claudetite (As2O3) (space group P21/c, monoclinic), free-standing 2D crystal, 1 layer
functional: HSE06@PBE
ionization potential: 6.90 eV

BiSbSeTe2 (space group R3m), sheet, 3 layers
functional: DFT-r2SCAN
remark: doubtful
ionization potential: 5.02 eV